Simulation summary

| compound | space group | case | method | remark | result |
|---|---|---|---|---|---|
| orthorhombic Rh2Si | Pnma, orthorhombic | - | DFT-r2SCAN | without LO-TO splitting | highest zone-center phonon frequency 368 cm-1 |
| pyrochlore Y2Hf2O7 | Fd-3m | - | DFT-r2SCAN | - | strongest Raman line 311 cm-1; strongest Raman line percent of area 58; strongest Raman line efficiency 170 ×10⁻⁹ per cm per sr; total Raman efficiency 290 ×10⁻⁹ per cm per sr; mean electronic permittivity 4.20 |
| cubic iron mononitride (FeN) | F-43m, cubic | - | PBEsol+U | without LO-TO splitting | highest zone-center phonon frequency 522 cm-1 |
| cubic Ba2OsH6 | Fm-3m, cubic | CB electrons | HSE06 with spin–orbit coupling | - | Seebeck coefficient at 300 K (doping 1e+18 per cm³) -713 μV/K; Seebeck coefficient at 300 K (doping 1e+19 per cm³) -515 μV/K; Seebeck coefficient at 300 K (doping 1e+20 per cm³) -316 μV/K; Seebeck coefficient at 300 K (doping 1e+21 per cm³) -118 μV/K |
| SrAl2Si2O8 | C2/c | holes | HSE06 with spin–orbit coupling | The holes are so heavy that they may hop rather than move in bands, which the calculation assumes | Seebeck coefficient at 600 K (doping 1e+18 per cm³) 777 μV/K; Seebeck coefficient at 600 K (doping 1e+19 per cm³) 579 μV/K; Seebeck coefficient at 600 K (doping 1e+20 per cm³) 380 μV/K; Seebeck coefficient at 600 K (doping 1e+21 per cm³) 180 μV/K |
| orthorhombic BaSrMgP2 | Cmc21, orthorhombic | - | r²SCAN+rVV10 and r²SCAN | signs depend on the cell's orientation | piezoelectric stress coefficient (e15) -0.07 C/m²; piezoelectric stress coefficient (e24) -0.46 C/m²; piezoelectric stress coefficient (e31) 0.01 C/m²; piezoelectric stress coefficient (e32) -0.23 C/m²; piezoelectric stress coefficient (e33) 0.17 C/m² |
| DyCuS2 | Pnma | - | DFT-r2SCAN | - | rms displacement along one axis at 298 K (Dy) 0.090 Å; rms displacement along one axis at 298 K (Cu) 0.130 Å; rms displacement along one axis at 298 K (S) 0.092 Å |
| monoclinic La2CuS4 | P21/c, monoclinic | - | DFT-r2SCAN | - | strongest infrared line 212 cm-1; strongest infrared line's intensity 359 km/mol; total infrared intensity 2827 km/mol; highest polar longitudinal frequency 336 cm-1 |
| CaZn7O8 | P3m1 | - | DFT-r2SCAN | - | largest Pockels coefficient 3.65 pm/V; largest n3r 30.8 pm/V; largest n3r over the permittivity along the field 3.30 pm/V |
| monoclinic Mg2Si2AsP3 | C2, monoclinic | - | r²SCAN with spin–orbit coupling | - | undoped Seebeck coefficient (900 K) -434 μV/K |
| monoclinic AgCdGaTe3 | Cm, monoclinic | temperature: 300 K | r²SCAN+rVV10 | - | frequency below which heat is carried (50%) 22 cm-1; frequency below which heat is carried (90%) 74 cm-1 |
| orthorhombic ZrCoP | Pnma, orthorhombic | - | HSE06 with spin–orbit coupling | - | undoped Seebeck coefficient (300 K) -19 μV/K; undoped Seebeck coefficient (600 K) -25 μV/K; undoped Seebeck coefficient (900 K) -29 μV/K |